{"compound": "cubic aluminium phosphide", "method": "PBE+D4", "mean atomic volume [Å³ per atom]": 20.3}
{"compound": "α-cristobalite SiO2", "space_group": "P41212", "system": "neutral O vacancy, 24-atom cell, Si-rich", "method": "DFT (PBE)", "E_form [eV]": 0.85}
{"compound": "ordered Hf0.2Zr0.4Ti0.4N", "space_group": "#12", "system": "Hf_Zr⁰, 30 atoms/cell", "method": "r2SCAN+SOC", "electronic density of states near the Fermi level (within about 0.4 eV) [states/eV per atom]": 0.364}
{"compound": "Co4WTi", "space_group": "#187", "method": "MACE-MPA-0 (machine-learned potential)", "elastic stiffness c44 [GPa]": 56.62}
{"compound": "ScYAs2(110)", "space_group": "#123", "system": "8.4 Å thick film", "method": "PBE+SOC", "remark": "doubtful", "electronic density of states near the Fermi level (within about 0.2 eV) [states/eV per atom]": 0.092}
{"compound": "ordered In0.5Al0.5Sb", "space_group": "#122", "system": "Sn_Sb, 1 out of 16", "method": "DFT (PBEsol)", "unit-cell parameter a [Å]": 6.380, "lattice parameter c [Å]": 12.51, "average distance from the impurity site to the 4 nearest atoms [Å]": 2.712, "volume change per atom [%]": 0.018}
{"compound": "TaW4Nb2", "space_group": "#42", "method": "PET-OMat-S (machine-learned potential)", "mean atomic volume [Å³ per atom]": 17.0}
{"compound": "WGe(001)", "space_group": "#198", "system": "12.5 Å thick film", "method": "r2SCAN meta-GGA", "work function [eV]": 4.42}
{"compound": "ordered Ba0.5Sr0.5Zr0.5Ti0.5O3", "space_group": "#82", "system": "Y_Zr, 1 out of 4", "method": "DFT (PBE)", "remark": "doubtful: the run may have ended in a false, metastable or unconverged electronic or spin state", "total spin moment per cell [μB]": 0.000, "maximum spin magnetic moment on a single atom [μB]": 0.000}
{"compound": "MgGeN2 (magnesium germanium nitride)", "space_group": "#160", "method": "DFT (PBE)", "calculated E_LUMO − E_HOMO [eV]": 0.187}
{"compound": "Pb3STe2(100)", "space_group": "#139", "system": "4.5 Å thick film", "method": "DFT (PBE)", "calculated bandgap energy [eV]": 1.11}
{"compound": "orthorhombic zinc monoarsenide(010)", "system": "3.7 Å thick film", "method": "MACE-MPA-0 (machine-learned potential)", "E_surf [J/m2]": 0.39}